- Al1 Ta2 Ti3 W6 [Imm2, no. 44]: HSEsol DOS within ~0.4 eV of E_F 0.684 states/eV per atom, formation energy referenced to the Imm2 phases of TaW₂Ti and AlW₂Ti 30.64 meV atom⁻¹